Computed values

Crystal; Symmetry; System; Functional; Remark; Result
bare RuO2(110); -; ordered monolayer of the amine C12H27N (R-NH2 → RNH2*, R = dodecyl), 2.55 molecules per nm², 1 per cell; optB88-vdW on rev-vdW-DF2 geometries; "this kind of calculation missed its lab check; r2SCAN+rVV10's magnetism here may be an artefact; such changes were mostly too negative; noisy by about 0.05 eV; without spin, though the layer may be magnetic"; change in work function on coating -1.80 eV
wurtzite GaN; P63mc, no. 186; defect pair of Si incorporated on the Ga sublattice and a Ga vacancy, charge 0, C1 symmetry, local vibrational mode: the 6th highest of 7, in a phonon gap; r2SCAN; "its lab check passed, but had no case like this; the ground state's spin is unsure"; isotope shift of the harmonic wavenumber (³⁰Si in place of ²⁸Si at the defect's Si) -6.3 cm-1
clean monoclinic HfO2(001) surface; -; "surface Hf atom (bonded to 5 O, and to Cl of the adsorbate; 0.6 Å below the adsorbate-free surface's top heavy atom) beside intact adsorbed ZrCl4, adsorbate coverage of 0.95 per nm²"; PBEsol ΔSCF on r²SCAN+rVV10 geometries; "its lab check passed, but had no case like this; the surface is metastable, as it has a lower form; partly dissociated, with a bond stretched by over 18%; its calibration, in a metal, may not carry over; a bond of the surface opens; less sure for a transition metal in a compound"; core-level Hf 4f7/2 binding energy (from the vacuum level of the adsorbate-free surface, calibrated to one measured line) 21.97 eV
In adatom on Pt(111); -; -; transition-state theory on PBEsol with r²SCAN+rVV10's prefactor; the same calculation in r2SCAN+rVV10 missed its lab check on barriers; "rate per path of hopping in the easiest direction (25 °C) 2.6e+10 s⁻¹; rate per path of hopping in the easiest direction (100 °C) 5.7e+10 s⁻¹"